{"compound": "methylated amorphous SiO2 with 2.8 × 10¹⁴ Si-CH3/cm² and 1.4 × 10¹⁴ OH/cm² (SiOCH model)", "system": "reaction Co(CO)3(NO) → Co(CO)2(NO)* + CO, 1.45 nm² surface unit cell, gas-phase pressure of 10 Pa", "method": "transition-state theory on HSE06-D3(BJ)//r2SCAN+rVV10", "remark": "r2SCAN+rVV10 missed its lab check on sticking probabilities; its electronic state is in doubt; one patch of a glass that a learned potential made; the slab may have a lower form", "activation energy for reaction out of the adsorbed state from the Arrhenius equation at 250 °C [eV]": 1.41, "log10 of the first-order rate constant for reaction of the adsorbed species, in s⁻¹, at 250 °C": -0.1, "log10 of the reverse rate constant in s⁻¹ at 250 °C": 7.9, "log10 of the reaction probability per surface collision at 250 °C": -12.6}
{"compound": "bare Co(0001)", "system": "reaction Hf(NMe2)4 → C8H23HfN4* + H* (by C-H scission; Hf(NMe2)4 = tetrakis(dimethylamido)hafnium) at a full inhibitor layer of butanethiol (bound by BuSH → C4H9S* + ½ H2; 6.1 per nm²), less one molecule per cell,, 1.47 nm² cell, gas at 10 Pa", "method": "transition-state theory on optB88-vdW//r2SCAN+rVV10", "remark": "not checked against measurements; a surface atom is drawn up, over an unknown barrier; from a constrained structure, not a true saddle; with estimated vibrations", "activation energy for reaction out of the adsorbed state from the Arrhenius equation at 250 °C [eV]": 3.42, "log10 of the first-order rate constant for reaction of the adsorbed species, in s⁻¹, at 250 °C": -23.0, "log10 of the reaction probability per surface collision at 250 °C": -35.5}
{"compound": "bare Mo(110)", "system": "reaction Hf(NMe2)4 → C8H23HfN4* + H* (by C-H scission; Hf(NMe2)4 = tetrakis(dimethylamido)hafnium) at a full inhibitor layer of butanal (bound by butanal → C4H7O* + ½ H2; 5.9 per nm²), 1.54 nm² cell, gas at 10 Pa", "method": "transition-state theory on rev-vdW-DF2//r2SCAN+rVV10", "remark": "not checked against measurements; a higher saddle may lie on the way; with estimated vibrations", "activation energy for reaction out of the adsorbed state from the Arrhenius equation at 250 °C [eV]": 3.13, "log10 of the first-order rate constant for reaction of the adsorbed species, in s⁻¹, at 250 °C": -21.1, "log10 of the reaction probability per surface collision at 250 °C": -36.3}
{"compound": "bare tungsten(110)", "system": "reaction Si2Cl6 → Si2Cl3* + Cl* + Cl* + Cl* (in which further bonds part too), 1.13 nm² surface unit cell, gas-phase pressure of 10 Pa", "method": "transition-state theory on rev-vdW-DF2//r2SCAN+rVV10", "remark": "this method missed its lab check on sticking probabilities; a lower, reacted state exists", "activation energy for reaction out of the adsorbed state from the Arrhenius equation at 250 °C [eV]": 0.10, "log10 of the first-order rate constant for reaction of the adsorbed species, in s⁻¹, at 250 °C": 11.4, "log10 of the reaction probability per surface collision at 250 °C": -0.5}